DFT results

## aqueous-phase oxidation by peroxyacetic acid of the Si-Si bond in silicon modeled as a Si(OH)2F-SiH3 cluster, 1 M etchant, +3 explicit H2O, multi-step oxidation
r2SCAN-D4/SMD//B3LYP-D4 results
remark: this method missed its lab check
Gibbs energy barrier at 25 °C (largest rise from the reactants or any minimum reached first): 36.1 kJ/mol
log10 of the Eyring rate per bond in s⁻¹ (25 °C, 1 mol/L of etchant): 6.5

## Si-N bond scission by aqueous HCl in Si(NH2)3-N(SiH3)2 (a model cluster for Si3N4), 3 more waters included explicitly, 1 mol dm⁻³ etchant with its components already associated, proceeds directly with no adduct
ωB97M-V/SMD//B3LYP-D4 results
remark: this method missed its lab check; probably overstates the barrier, as another protonated group would leave first; ωB97M-V's Si-N barriers are far below those from measured etch rates
Gibbs energy barrier at 25 °C (largest rise from the reactants or any minimum reached first, even off the path): 164.9 kJ/mol
log10 of the Eyring rate per bond in s⁻¹ (25 °C, 1 mol/L of preassociated etchant): -16.1

## aqueous Si-F hydrolysis on post-halogen-etch Si (Si(SiH3)3-F cluster) with H3O⁺ as the acid, no further explicit waters, etchant at 1 mol/L, direct path with no adduct
ωB97M-V/C-PCM//B3LYP-D4 results
remark: this method missed its lab check; with so few waters the separated reactants lie too high, so the etchant seems too reactive
Gibbs energy barrier at 25 °C (largest rise from the reactants or any minimum reached first): 162.6 kJ/mol
log10 of the Eyring rate per bond in s⁻¹ (25 °C, 1 mol/L of etchant): -15.7

## the aqueous cleavage of the Ge-Ge bond of Ge(GeH3)3-GeH3 (a cluster model of germanium) by HF, 3 further explicit waters, etchant at 1 mol/L, direct path with no adduct
LC-ωPBE-D3(BJ)/SMD//B3LYP-D4 results
remark: this method missed its lab check; ωB97M-V's barriers for Ge and SiGe are far above those from measured etch rates
Gibbs energy barrier at 25 °C (largest rise from the reactants or any minimum reached first): 188.6 kJ/mol
log10 of the Eyring rate per bond in s⁻¹ (25 °C, 1 mol/L of etchant): -20.2

## aqueous Ga(OH)2(H2O)-OGa(OH)2(H2O) + NH3 reaction (Ga–O cleavage, Ga2O3 cluster model), 3 added explicit waters, c(etchant) = 1 mol/L, via initial addition of the new group to the metal
PBE0-D3(BJ)/SMD//B3LYP-D4 results
remark: this method missed its lab check; the metal has fewer neighbors than in many solids, so may react far more easily than its film; the metal may hold too few waters; ωB97M-V's barriers on metals are below measured ones; forms with a further bridge, which can be much lower, were left out
Gibbs energy barrier at 25 °C (largest rise from the reactants or any minimum reached first): 42.4 kJ/mol
log10 of the Eyring rate per bond in s⁻¹ (25 °C, 1 mol/L of etchant): 5.4

## SiF3-N(SiH3)2 + NH4⁺/HF2⁻ reaction in water (Si–N cleavage, silicon nitride cluster model), associative alternative to the most favorable pathway found, 1 M etchant as a preformed complex, 3 added explicit waters
ωB97M-V/SMD//B3LYP-D4 results
remark: this method missed its lab check; rough, as a constrained structure stands in for a saddle; ωB97M-V's Si-N barriers are far below those from measured etch rates
Gibbs energy barrier at 25 °C (largest rise from the reactants or any minimum reached first): 32.1 kJ/mol

## the aqueous cleavage of the Ga-O bond of Ga(OH)2(H2O)-OGa(OH)2(H2O) (a cluster model of Ga2O3) by H2O2 (keeping its O-O bond), 3 further explicit waters, etchant at 1 mol/L, a path on which the metal first binds the new group
ωB97M-V/C-PCM//B3LYP-D4 results
remark: this method missed its lab check; the metal has fewer neighbors than in many solids, so may react far more easily than its film; the metal may hold too few waters; ωB97M-V's barriers on metals are below measured ones; forms with a further bridge, which can be much lower, were left out
Gibbs energy barrier at 25 °C (largest rise from the reactants or any minimum reached first): 31.7 kJ/mol
log10 of the Eyring rate per bond in s⁻¹ (25 °C, 1 mol/L of etchant): 7.2

## cleavage of the Ge–Si bond by aqueous F⁻ in the Ge(SiH3)F2-SiH3 cluster model of SiGe, plus 3 explicit H2O, etchant conc. 1 M, proceeding associatively
r2SCAN-D4/SMD//B3LYP-D4 results
remark: this method missed its lab check; B3LYP-D4 and ωB97M-V disagree, so the saddle may be misplaced; ωB97M-V's barriers for Ge and SiGe are far above those from measured etch rates
Gibbs energy barrier at 25 °C (largest rise from the reactants or any minimum reached first): 124.8 kJ/mol
log10 of the Eyring rate per bond in s⁻¹ (25 °C, 1 mol/L of etchant): -9.1

## aqueous-phase breaking of the Ge-H bond of GeF3-H by the F⁻ ion, explicit solvation by 3 further H2O, 1 mol dm⁻³ etchant, associative mechanism as an alternative to the lowest route found
DLPNO-CCSD(T)/CBS//B3LYP-D4 plus ωB97M-V/SMD solvation results
remark: this method missed its lab check; rough, as a constrained structure stands in for a saddle; ωB97M-V's barriers for Ge and SiGe are far above those from measured etch rates
Gibbs energy barrier at 25 °C (largest rise from the reactants or any minimum reached first): 104.7 kJ/mol

## water-induced Si–Si bond scission in the SiHF2-SiH3 cluster model of silicon in aqueous solution, associative mechanism, in pure water, 3 extra water molecules treated explicitly
LC-ωPBE-D3(BJ)/SMD//B3LYP-D4 results
remark: this method missed its lab check
Gibbs energy barrier at 25 °C (largest rise from the reactants or any minimum reached first): 96.0 kJ/mol
log10 of the Eyring rate per bond in s⁻¹ (25 °C, in pure water): -4.0

## aqueous Si(OSiH3)(OH)2-OSiH3 + H2SO4 reaction (Si–O cleavage, SiO2 cluster model), associative alternative to the most favorable pathway found, 1 M etchant as a preformed complex, 3 added explicit waters
PBE0-D3(BJ)/SMD//B3LYP-D4 results
remark: this method missed its lab check
Gibbs energy barrier at 25 °C (largest rise from the reactants or any minimum reached first): 86.8 kJ/mol

## the aqueous cleavage of the As-O bond of As(OH)2-OAs(OH)2 (a cluster model of the native oxide of a III-V compound of As) by HF, 3 further explicit waters, etchant at 1 mol/L, an alternative to the lowest path found, associative path
ωB97M-V/SMD//B3LYP-D4 results
remark: this method missed its lab check
Gibbs energy barrier at 25 °C (largest rise from the reactants or any minimum reached first): 77.8 kJ/mol

## hydrolytic scission of the Si–N linkage of Si(NHSiH3)2F-NHSiH3, a molecular model of silicon nitride, facilitated by 1,2-diaminoethane in aqueous medium, explicit solvation by 3 further H2O, 1 mol dm⁻³ etchant, associative mechanism as an alternative to the lowest route found
ωB97M-V/SMD//B3LYP-D4 results
remark: this method missed its lab check; ωB97M-V's Si-N barriers are far below those from measured etch rates
Gibbs energy barrier at 25 °C (largest rise from the reactants or any minimum reached first): 43.2 kJ/mol

## In–P hydrolysis (cluster: InCl2(H2O)-PH2, model for: InP, reagent and solvent: water), hydrolysis in pure water, 3 additional explicit water molecules
PBE0-D3(BJ)/SMD//B3LYP-D4 results
remark: this method missed its lab check; the metal has fewer neighbors than in many solids, so may react far more easily than its film; the metal may hold too few waters; ωB97M-V's barriers on metals are below measured ones
Gibbs energy barrier at 25 °C (largest rise from the reactants or any minimum reached first): 66.9 kJ/mol
log10 of the Eyring rate per bond in s⁻¹ (25 °C, in pure water): 1.1

## In–N hydrolysis (cluster: In(OH)F(H2O)-NHIn(OH)2(H2O), model for: InN, reagent and solvent: water), hydrolysis in pure water, 3 additional explicit water molecules
ωB97M-V/SMD//B3LYP-D4 results
remark: this method missed its lab check; the metal has fewer neighbors than in many solids, so may react far more easily than its film; the metal may hold too few waters; ωB97M-V's barriers on metals are below measured ones; forms with a further bridge, which can be much lower, were left out
Gibbs energy barrier at 25 °C (largest rise from the reactants or any minimum reached first): 67.5 kJ/mol
log10 of the Eyring rate per bond in s⁻¹ (25 °C, in pure water): 1.0

## aqueous cleavage of the Ga-O bond of Ga(OH)2(H2O)-OSi(OH)3 (a cluster model of a silicate of Ga) by acid hydrolysis with H3O⁺, extra explicit H2O: 3, etchant: 1 mol/L, reaction type: hydrolysis
r2SCAN-D4/SMD//B3LYP-D4 results
remark: this method missed its lab check; the metal has fewer neighbors than in many solids, so may react far more easily than its film; the metal may hold too few waters; ωB97M-V's barriers on metals are below measured ones; forms with a further bridge, which can be much lower, were left out
Gibbs energy barrier at 25 °C (largest rise from the reactants or any minimum reached first): 27.9 kJ/mol
log10 of the Eyring rate per bond in s⁻¹ (25 °C, 1 mol/L of etchant): 7.9

## Si-O bond breaking by the HF/H3O⁺ pair in the water-solvated Si(CH3)3-OSiH3 cluster model of a low-dielectric-constant organosilicate, 3 more waters included explicitly, 1 mol dm⁻³ etchant with its components already associated, proceeds directly with no adduct
LC-ωPBE-D3(BJ)/SMD//B3LYP-D4 results
remark: this method missed its lab check
Gibbs energy barrier at 25 °C (largest rise from the reactants or any minimum reached first): 83.8 kJ/mol
log10 of the Eyring rate per bond in s⁻¹ (25 °C, 1 mol/L of preassociated etchant): -1.9

## aqueous reaction Si(NHSiH3)2F-NHSiH3 + H3PO4 + H3O⁺ (Si–N cleavage, silicon nitride cluster model), 3 additional explicit water molecules, 1 M preassociated etchant, associative pathway
LC-ωPBE-D3(BJ)/SMD//B3LYP-D4 results
remark: this method missed its lab check; ωB97M-V's Si-N barriers are far below those from measured etch rates
Gibbs energy barrier at 25 °C (largest rise from the reactants or any minimum reached first): 17.9 kJ/mol
log10 of the Eyring rate per bond in s⁻¹ (25 °C, 1 mol/L of preassociated etchant): 9.6

## aqueous-phase rupture of the Si–O linkage in Si(OH)2F-OSi(OH)3, a cluster mimicking SiO2, by OH⁻ in the presence of N(CH3)4⁺, 3 additional explicit water molecules, 1 M preassociated etchant, associative pathway
LC-ωPBE-D3(BJ)/SMD//B3LYP-D4 results
remark: this method missed its lab check
Gibbs energy barrier at 25 °C (largest rise from the reactants or any minimum reached first): 47.6 kJ/mol
log10 of the Eyring rate per bond in s⁻¹ (25 °C, 1 mol/L of preassociated etchant): 4.5

## acid hydrolysis of the Si–C bond in the low-k organosilicate cluster model SiF3-CH3 by aqueous H3O⁺, no further explicit waters, etchant at 1 mol/L, direct path with no adduct
r2SCAN-D4/SMD//B3LYP-D4 results
remark: this method missed its lab check; with so few waters the separated reactants lie too high, so the etchant seems too reactive
Gibbs energy barrier at 25 °C (largest rise from the reactants or any minimum reached first): 175.7 kJ/mol
log10 of the Eyring rate per bond in s⁻¹ (25 °C, 1 mol/L of etchant): -18.0

## the aqueous cleavage of the Si-Ge bond of SiF3-GeH3 (a cluster model of SiGe) by F⁻, 3 further explicit waters, etchant at 1 mol/L, associative path
DLPNO-CCSD(T)/CBS//B3LYP-D4 plus ωB97M-V/SMD solvation results
remark: this method missed its lab check; ωB97M-V's barriers for Ge and SiGe are far above those from measured etch rates
Gibbs energy barrier at 25 °C (largest rise from the reactants or any minimum reached first): 51.5 kJ/mol
log10 of the Eyring rate per bond in s⁻¹ (25 °C, 1 mol/L of etchant): 3.8

## aqueous cleavage of the In-N bond of [In(OH)3-NH2]⁻ (a cluster model of InN in an alkali) by acid hydrolysis with H3O⁺, extra explicit H2O: 3, etchant: 1 mol/L, reaction type: hydrolysis
LC-ωPBE-D3(BJ)/SMD//B3LYP-D4 results
remark: this method missed its lab check; the metal has fewer neighbors than in many solids, so may react far more easily than its film; the metal may hold too few waters; ωB97M-V's barriers on metals are below measured ones
Gibbs energy barrier at 25 °C (largest rise from the reactants or any minimum reached first): 44.5 kJ/mol
log10 of the Eyring rate per bond in s⁻¹ (25 °C, 1 mol/L of etchant): 5.0

## water-induced Si–H bond rupture in Si(GeH3)(SiH3)2–H, a cluster model for SiGe, in aqueous solution, associative mechanism, in pure water, 3 extra water molecules treated explicitly
r2SCAN-D4/SMD//B3LYP-D4 results
remark: this method missed its lab check
Gibbs energy barrier at 25 °C (largest rise from the reactants or any minimum reached first): 118.5 kJ/mol
log10 of the Eyring rate per bond in s⁻¹ (25 °C, in pure water): -8.0

## F⁻-assisted reaction Si(OH)F2-OSiH3 + H2O (aq, Si-O cleavage, SiO2 cluster model), plus 3 explicit H2O, etchant conc. 1 M, proceeding associatively
ωB97M-V/SMD//B3LYP-D4 results
remark: this method missed its lab check
Gibbs energy barrier at 25 °C (largest rise from the reactants or any minimum reached first, even off the path): 61.1 kJ/mol
log10 of the Eyring rate per bond in s⁻¹ (25 °C, 1 mol/L of etchant): 2.1
log10 of the second-order Eyring rate constant per bond in L mol⁻¹ s⁻¹ (25 °C, dilute limit): 5.6

## the aqueous cleavage of the Si-Si bond of Si(BH3⁻)(SiH3)(OH)-SiH3 (a cluster model of silicon with boron) by HF, 3 further explicit waters, etchant at 1 mol/L, an alternative to the lowest path found, associative path
DLPNO-CCSD(T)/CBS//B3LYP-D4 plus ωB97M-V/SMD solvation results
remark: this method missed its lab check
Gibbs energy barrier at 25 °C (largest rise from the reactants or any minimum reached first): 118.6 kJ/mol

## wet-etch step in which HF in water breaks the Si-C bond of the SiC or SiCO model cluster SiF3-CH(SiH3)2, plus 3 explicit H2O, etchant conc. 1 M, proceeding associatively
ωB97M-V/C-PCM//B3LYP-D4 results
remark: this method missed its lab check
Gibbs energy barrier at 25 °C (largest rise from the reactants or any minimum reached first): 155.8 kJ/mol
log10 of the Eyring rate per bond in s⁻¹ (25 °C, 1 mol/L of etchant): -14.5

## aqueous-phase rupture of the In–O linkage in In(OH)2(H2O)-OIn(OH)2(H2O), a cluster mimicking In2O3, by HF2⁻ in the presence of NH4⁺, reactants plus 3 explicit H2O, preformed etchant complex conc. 1 M, incoming group attaches to the metal first
PBE0-D3(BJ)/SMD//B3LYP-D4 results
remark: this method missed its lab check; rough, as its top isn't a saddle; the metal has fewer neighbors than in many solids, so may react far more easily than its film; the metal may hold too few waters; ωB97M-V's barriers on metals are below measured ones; forms with a further bridge, which can be much lower, were left out
Gibbs energy barrier at 25 °C (largest rise from the reactants or any minimum reached first): 34.3 kJ/mol
log10 of the Eyring rate per bond in s⁻¹ (25 °C, 1 mol/L of preassociated etchant): 6.8

## the aqueous cleavage of the In-P bond of In(OH)2(H2O)-PH2 (a cluster model of InP) by water, 1 further explicit water, in pure water, hydrolysis
PBE0-D3(BJ)/SMD//B3LYP-D4 results
remark: this method missed its lab check; the metal has fewer neighbors than in many solids, so may react far more easily than its film; the metal may hold too few waters; ωB97M-V's barriers on metals are below measured ones
Gibbs energy barrier at 25 °C (largest rise from the reactants or any minimum reached first): 81.6 kJ/mol
log10 of the Eyring rate per bond in s⁻¹ (25 °C, in pure water): -1.5

## the aqueous cleavage of the Si-N bond of SiH(OH)2-NHSiH3 (a cluster model of silicon nitride) by HF, 3 further explicit waters, etchant at 1 mol/L, associative path
r2SCAN-D4/SMD//B3LYP-D4 results
remark: this method missed its lab check; ωB97M-V's Si-N barriers are far below those from measured etch rates
Gibbs energy barrier at 25 °C (largest rise from the reactants or any minimum reached first): 44.6 kJ/mol
log10 of the Eyring rate per bond in s⁻¹ (25 °C, 1 mol/L of etchant): 5.0

## aqueous cleavage of the Si-N bond of Si(SiH3)(NH2)2-NHSiH3 (a cluster model of silicon-rich nitride) by HF2⁻, explicit solvation by 3 further H2O, 1 mol dm⁻³ etchant, associative mechanism as an alternative to the lowest route found
r2SCAN-D4/SMD//B3LYP-D4 results
remark: this method missed its lab check; ωB97M-V's Si-N barriers are far below those from measured etch rates
Gibbs energy barrier at 25 °C (largest rise from the reactants or any minimum reached first): 78.0 kJ/mol

## Ge–Si hydrolysis (cluster: GeF3-SiH3, model for: SiGe, reagent and solvent: water), associative mechanism, in pure water, 3 extra water molecules treated explicitly
PBE0-D3(BJ)/SMD//B3LYP-D4 results
remark: this method missed its lab check; ωB97M-V's barriers for Ge and SiGe are far above those from measured etch rates
Gibbs energy barrier at 25 °C (largest rise from the reactants or any minimum reached first): 180.7 kJ/mol
log10 of the Eyring rate per bond in s⁻¹ (25 °C, in pure water): -18.9

## attack by H3PO4(aq) on the SiON model cluster Si(NHSiH3)2(OH)-OSiH3 with rupture of the Si–O bond, explicit solvation by 3 further H2O, 1 mol dm⁻³ etchant, associative mechanism as an alternative to the lowest route found
PBE0-D3(BJ)/SMD//B3LYP-D4 results
remark: this method missed its lab check
Gibbs energy barrier at 25 °C (largest rise from the reactants or any minimum reached first): 64.5 kJ/mol